Computed values

[hybrid DFT (HSE06)] La₂LuAlO₆ in P2₁/c: calculated minimum direct band gap = 6.215 eV
[M08-HX] Sc₂S₂Te in Immm, +1.5% biaxial strain in the (100) plane: calculated minimum direct band gap = 4.646 eV
[hybrid DFT (HSE06)] Sn₂Cd₂Se₃Te in Pm, on the lattice of Zn2Cd2Se3Te (remark: doubtful): calculated minimum direct band gap = 0.587 eV
[hybrid DFT (HSE06)] Cu2InBSe4 in I-4: calculated minimum direct band gap = 1.754 eV
[GW (G0W0@HSE06)] POFCl₂ in P2₁/c, at 6 GPa: calculated minimum direct band gap = 9.343 eV
[hybrid DFT (HSE06)] BeZn₂STe₂ in P6₃mc, +3% biaxial strain in the (11-20) plane, other dimensions held: calculated minimum direct band gap = 1.217 eV, E_strained − E_unstrained = 18.00 meV/atom, mean in-plane stress (negative in compression) = 3.797 GPa
[DFT (r2SCAN)] orthorhombic CaGeO₃ perovskite, +1% uniaxial strain along [001]: calculated minimum direct band gap = 2.865 eV
[hybrid DFT (HSE06)] RbClF₂ in R3̄m: calculated minimum direct band gap = 5.479 eV